MACE-MPA-0 (machine-learned potential) predicts that the Ba<sub>5</sub>Zn<sub>4</sub>Ga (110) surface (space group P4/mmm) (11.3 Å film) has a specific surface energy of 0.35 J m-2. AM05 gives the (100) surface of SrLaNiO4 (space group I4mm) (9.5 Å film) a N(E) within ~0.2 eV of E<sub>F</sub> of 0.348 states/eV per atom and a highest spin moment of any atom of 0.986 Bohr magnetons. hybrid DFT (HSE06) gives Cu substituting for Pd (site 2 of 2) in NaPd3Ge2 (space group Imma) (1 in 18) a N(E) within ~0.4 eV of E<sub>F</sub> of 0.173 states/eV per atom. DFT (r2SCAN) gives Au4CeGaZn (space group #119) a net magnetization of 0.14 μ_B/atom. DFT (r2SCAN) gives Mn substituting for Zr in ZrO2 (space group P42/nmc) (1 in 8) (remark: doubtful: it includes the strain energy of another functional's geometry) a ΔE<sub>sub</sub> of 6.37 eV. hybrid DFT (HSE06) gives the zinc blende beryllium polonide (110) surface (12.3 Å film) an electron affinity χ of 3.15 eV. PET-OMat-S (machine-learned potential) gives Ga<sub>In</sub><sup>0</sup> (site 4 of 4) in In<sub>4</sub>GaAl<sub>3</sub>N<sub>8</sub> (space group Pm) (32-atom cell, from the pure elements) a formation energy E<sub>f</sub> of -1.30 eV. r2SCAN+rVV10 predicts that the MgHf<sub>2</sub>O<sub>5</sub> (001) surface (space group Cmcm) (10.4 Å film) (remark: doubtful: it includes the strain energy of another functional's geometry) has a specific surface energy of 2.10 J m-2. DFT-PBEsol gives the ScCuGe (10-10) surface (space group P-62m) (22.3 Å film) a vacuum work function of 3.20 eV. HSE06+D3 gives a sheet of InSbS (space group C2/m) (2 layers) an electron affinity χ of 3.46 eV. vdW-DF2 gives SrInN (space group P4/nmm) a N(E) within ~0.2 eV of E<sub>F</sub> of 0.168 states/eV per atom. DFT (r2SCAN) predicts that HfTiN<sub>2</sub> (space group I4<sub>1</sub>/amd) has a V/N of 10.6 Å³/atom. DFT (LDA) gives V<sub>Cd</sub><sup>0</sup> in CdZn<sub>3</sub>S<sub>3</sub>Se (space group P3m1) (32-atom cell) (remark: doubtful: the moment doesn't fit the electron count, so bands are partly filled on this k-mesh) a M<sub>tot</sub> per cell of 0.740 Bohr magnetons and a highest spin moment of any atom of 0.137 Bohr magnetons. vdW-DF2 gives CaLaCo4As4 (space group P4/mmm) a N(E) within ~0.2 eV of E<sub>F</sub> of 0.627 states/eV per atom, a near-E<sub>F</sub> spin polarization of 15.25 % and a highest spin moment of any atom of 0.608 Bohr magnetons. DFT (r2SCAN) predicts that FeRh<sub>2</sub>Al<sub>8</sub> (space group Immm) (remark: not the ground state) has a N(E) within ~0.4 eV of E<sub>F</sub> of 0.221 states/eV per atom, a near-E<sub>F</sub> spin polarization of 24.92 % and a highest spin moment of any atom of 1.741 Bohr magnetons. r2SCAN+SOC predicts that the Hf<sub>3</sub>MoRu<sub>2</sub> (110) surface (space group P4/mmm) (6.8 Å film) has a N(E) within ~0.2 eV of E<sub>F</sub> of 1.033 states/eV per atom.